r2SCAN gives an Al$_{Hg}$ center in HgPo (mercury polonide) (P3$_{1}$21, no. 152) (1 out of 12) a unit-cell parameter a of 4.683 angstrom, a cell length c of 10.69 angstrom, a mean dopant–neighbour distance over the 4 closest atoms of 2.757 angstrom and a relative variation of the volume per atom of -1.177 %.
r2SCAN predicts that a Si$_{Ge}$ center in La$_{3}$In$_{4}$Ge (I4/mcm, no. 140) (1 out of 4) has a unit-cell parameter a of 8.674 angstrom, a cell length c of 12.18 angstrom, a mean dopant–neighbour distance over the 6 closest atoms of 3.152 angstrom and a relative variation of the volume per atom of -0.099 %.
r2SCAN gives TaMo3C2N2 (P-6m2) a unit-cell parameter a of 2.905 angstrom and a cell length c of 11.39 angstrom.
r2SCAN predicts that a Pb$_{Sb}$ center in SnSb$_{3}$ (R-3m, no. 166) (1 out of 24) has a unit-cell parameter a of 8.629 angstrom, a mean dopant–neighbour distance over the 6 closest atoms of 3.181 angstrom and a relative variation of the volume per atom of -0.577 %.